According to LDA, wurtzite AlN with Sc on 16.7% of the cation sites, with the dopants filling whole columns along c (stress-free, Al40Sc8N48 cell, single domain) has a piezoelectric coefficient d33 of 11.8 pm/V, a piezoelectric coefficient d31 of -4.5 pm/V, a piezoelectric coefficient d15 of -3.0 pm/V and an effective piezoelectric coefficient d33,f of a clamped film along c of 7.71 pm/V.

According to r2SCAN+rVV10, the reaction Si-C + HF → Si-F + H-C of one molecule with one Si-C bond in amorphous silicon oxycarbide with 9% C and no H (modelled as Si42C10O64) (at one 1.89 Å bond picked as typical, with the attacked Si bonded to 3 O and 1 C, and the leaving C to 4 Si at angles of 107°, 114° and 117° to the bond, with the molecule beside it, before it reacts) (remark: the glass is a bond-switching model) has a leaving-group distance d(Si–C_lg) at the attacked Si of 1.89 Å, a Si–F distance (attacked atom to the molecule's F) of 2.99 Å, an internuclear distance r from the transferred H to the F of the attacking molecule of 0.96 Å and a distance of the transferred hydrogen atom from the leaving carbon atom of 3.72 Å.

At the DD-r2SCAN level, Mn at the Sn position in rutile stannic oxide (ground-state structure at each charge state q) (remark: the supercell may bias an open shell's anisotropy; not checked against measurements) shows an algebraically smallest eigenvalue of Pij, the elastic dipole tensor, in the +1 charge state with EF at the valence-band edge (positive if the crystal expands) of -13.1 eV, a middle principal elastic dipole moment at charge +1, Fermi level at VBM (sign convention: positive expands the crystal) of -11.6 eV and a largest principal value of the elastic dipole tensor in charge state +1 with the Fermi level at the VBM (positive for lattice expansion) of -5.9 eV.

At the HSE06 level, Ge at the Si position in beta-trisilicon tetranitride [P6_3/m, #176] (ground-state structure at each charge state q) (remark: not checked against measurements) shows a relaxation volume (charge state -2, electron reservoir at the VBM) of 6.6 Å³, a relaxation volume for q = -2, EF at the CBM of 2.1 Å³, a linear strain dependence of the formation energy under in-plane biaxial tension on (001), defect charge -2, Fermi level pinned at the valence band edge of -242 meV/%, a lowest slope of formation energy vs. tensile strain among defect orientations, uniaxial stress along [100], charge -2, Fermi level at the valence band maximum of -163 meV/% and a formation energy change per unit tensile strain under [100] uniaxial stress, highest value over orientations, q = -2, EF at the valence band maximum of 27 meV/%.

According to r2SCAN+rVV10, a C atom (in C10H9Ru; bonded to H, 2 C and Ru, and to Ru of the surface; one of 2 alike) of the adsorbed product of the step RuCp2 → C10H9Ru* + H* (RuCp2 dissociates at a C-H bond of a ring) on adsorbate-free Ru(0001) (adsorbed at a surface density of 0.99 × 10¹⁴ per cm²) (remark: the product may have lower forms) has a bonded C–H distance of 1.08 Å, a shortest C-C bond distance of 1.43 Å, a longest C-C bond distance of 1.50 Å, a bonded C–Ru distance of 2.17 Å, an adsorbate–substrate bond distance d(C–Ru) of 2.39 Å and a vertical position with respect to the top non-H surface atom prior to adsorption of 2.4 Å.

At the transition-state theory on ωB97M-V//r2SCAN+rVV10 level, the reaction O-H* + HfCp(OMe)3 → O-Hf(C5H5)(OMe)2* + MeOH (HfCp(OMe)3 = (cyclopentadienyl)trimethoxohafnium) on methylated a-SiO2 slab modeling SiOCH, bearing 2.8 Si-CH3 groups and 1.4 OH groups per nm² (surface cell area 1.45 nm², p = 10 Pa) (remark: r2SCAN+rVV10 missed its lab check on sticking probabilities; one patch of a glass that a learned potential made; the slab may have a lower form) shows an Arrhenius activation energy Ea with the adsorbed state as initial state, T = 250 °C of 0.29 eV, a log10(k/s⁻¹) from the adsorbed state at 250 °C of 10.4, a log10 of the reverse rate constant in s⁻¹ at 250 °C of 7.7 and a log10 of the reactive uptake coefficient at 250 °C of -0.8.

At the r²SCAN level, an O atom (bonded to 1 In and 2 Ga; to 2 In and 2 Ga without the defect; 2.34 Å from the defect) at interstitial H (charge -1; as a hydroxyl; nearest metals Zn at 2.2 Å, Zn at 2.3 Å, Ga at 2.4 Å, In at 2.7 Å and In at 3.0 Å) in amorphous form of InGaZnO4 (remark: such values missed their lab check; a learned potential made the glass; it may ionize in a larger cell; metals trap two of the electrons, and in HSE06 such forms are almost never as stable as charge +1; includes a lasting rearrangement of the glass; the sign means little, as η is near 1) shows a ¹⁷O C_Q of 4.06 MHz and a quadrupole asymmetry parameter η of 0.91.

At the PBEsol at r2SCAN's lattice level, substitutional Se paired with the O interstitial in elemental silicon (Cs-symmetric defect, net charge +1) shows an O–Si separation averaged over 2 neighbours of the defect's oxygen atom (64-site supercell, single-k-point sampling) of 1.632 Å.